Calculated properties

compound & symmetry & theory & remark & result \\
\hline
BiSc3Te2 & Immm & DFT (r2SCAN) & - & elongation of the Wulff polyhedron 1.02; flatness of the crystal's equilibrium form 1; weighted surface energy of the Wulff shape 0.385 J m-2; formation energy E_f of 5 nm NPs -1.043 eV per atom; sphericity of the Wulff shape 0.81 \\
Y5In2O2 & Imma & r²SCAN+rVV10 & with most of the surface rearranged & elongation of the Wulff polyhedron 1.05; flatness of the crystal's equilibrium form 1.03; Wulff area ratio A_{hkl}/A_total for the dominant form 34 %; weighted surface energy of the Wulff shape 1.108 J m-2; formation energy E_f of 5 nm NPs -1.503 eV per atom; sphericity of the Wulff shape 0.95 \\
monoclinic Sc₆SiS₅ & C2/m & r²SCAN+rVV10 & - & elongation of the Wulff polyhedron 1; flatness of the crystal's equilibrium form 1; weighted surface energy of the Wulff shape 0.871 J m-2; formation energy E_f of 5 nm NPs -1.806 eV per atom; sphericity of the Wulff shape 0.81 \\
tetragonal ThFe₂Ge₂ & I4/mmm & DFT (r2SCAN) & - & elongation of the Wulff polyhedron 1; flatness of the crystal's equilibrium form 1.45; weighted surface energy of the Wulff shape 1.252 J m-2; formation energy E_f of 5 nm NPs -0.240 eV per atom; sphericity of the Wulff shape 0.89 \\
tetragonal ordered LiSn₀.₅Si₀.₅S₂ & I-42m & r²SCAN+rVV10 & - & elongation of the Wulff polyhedron 1; flatness of the crystal's equilibrium form 1.04; weighted surface energy of the Wulff shape 0.428 J m-2; formation energy E_f of 5 nm NPs -0.947 eV per atom \\
rhombohedral LiTl₂As & R3m & DFT (r2SCAN) & - & elongation of the Wulff polyhedron 1; flatness of the crystal's equilibrium form 3.07; Wulff area ratio A_{hkl}/A_total for the dominant form 61 %; weighted surface energy of the Wulff shape 0.209 J m-2; formation energy E_f of 5 nm NPs -0.223 eV per atom \\
monoclinic Hf₆N₅ & C2/m & DFT (r2SCAN) & - & elongation of the Wulff polyhedron 1.02; flatness of the crystal's equilibrium form 1.01; Wulff area ratio A_{hkl}/A_total for the dominant form 66 %; weighted surface energy of the Wulff shape 1.663 J m-2; formation energy E_f of 5 nm NPs -1.546 eV per atom; sphericity of the Wulff shape 0.82 \\
orthorhombic K₃InSb₂ & Ibam & r²SCAN+rVV10 & - & elongation of the Wulff polyhedron 1.04; flatness of the crystal's equilibrium form 1.417; weighted surface energy of the Wulff shape 0.31 J m-2; formation energy E_f of 5 nm NPs -0.466 eV per atom; sphericity of the Wulff shape 0.91 \\
trigonal BiSb₂Te₃ & P-3m1 & r²SCAN+rVV10 & - & elongation of the Wulff polyhedron 1; flatness of the crystal's equilibrium form 2.7; Wulff area ratio A_{hkl}/A_total for the dominant form 53 %; weighted surface energy of the Wulff shape 0.30 J m-2; formation energy E_f of 5 nm NPs -0.065 eV per atom; sphericity of the Wulff shape 0.78 \\
hexagonal SrGaGe & P6₃/mmc & DFT (r2SCAN) & - & elongation of the Wulff polyhedron 1; flatness of the crystal's equilibrium form 1; weighted surface energy of the Wulff shape 0.59 J m-2; formation energy E_f of 5 nm NPs -0.512 eV per atom; sphericity of the Wulff shape 0.89; A({0001})/A_total from the Wulff construction 0.7 % \\
monoclinic BaGa₂As₂ & P2₁/c & r²SCAN+rVV10 & - & elongation of the Wulff polyhedron 1.02; flatness of the crystal's equilibrium form 1.24; Wulff area ratio A_{hkl}/A_total for the dominant form 53 %; weighted surface energy of the Wulff shape 0.64 J m-2; formation energy E_f of 5 nm NPs -0.675 eV per atom; sphericity of the Wulff shape 0.87 \\
triclinic Bi₄Ta₂O₁₁ & P-1 & DFT (r2SCAN) & - & elongation of the Wulff polyhedron 1.04; flatness of the crystal's equilibrium form 1.2; Wulff area ratio A_{hkl}/A_total for the dominant form 26 %; weighted surface energy of the Wulff shape 0.574 J m-2; formation energy E_f of 5 nm NPs -2.029 eV per atom; sphericity of the Wulff shape 0.90 \\
orthorhombic Ta₃SiN & Cmcm & DFT (r2SCAN) & - & elongation of the Wulff polyhedron 1.48; flatness of the crystal's equilibrium form 1.03; Wulff area ratio A_{hkl}/A_total for the dominant form 66 %; weighted surface energy of the Wulff shape 1.888 J m-2; formation energy E_f of 5 nm NPs -0.613 eV per atom; sphericity of the Wulff shape 0.86 \\
tetragonal Nd₅AlTe₄ & I4/m & r²SCAN+rVV10 & - & elongation of the Wulff polyhedron 1.02; flatness of the crystal's equilibrium form 1; Wulff area ratio A_{hkl}/A_total for the dominant form 49 %; weighted surface energy of the Wulff shape 0.67 J m-2; formation energy E_f of 5 nm NPs -1.271 eV per atom; sphericity of the Wulff shape 0.84 \\
orthorhombic La₃As₂Se & Immm & DFT (r2SCAN) & - & elongation of the Wulff polyhedron 1; flatness of the crystal's equilibrium form 1.007; weighted surface energy of the Wulff shape 0.63 J m-2; formation energy E_f of 5 nm NPs -1.861 eV per atom; sphericity of the Wulff shape 0.81 \\
tetragonal CaZnGa₆ & P4/mmm & DFT (r2SCAN) & - & elongation of the Wulff polyhedron 1.23; flatness of the crystal's equilibrium form 1; Wulff area ratio A_{hkl}/A_total for the dominant form 37 %; weighted surface energy of the Wulff shape 0.70 J m-2; formation energy E_f of 5 nm NPs -0.149 eV per atom; sphericity of the Wulff shape 0.95 \\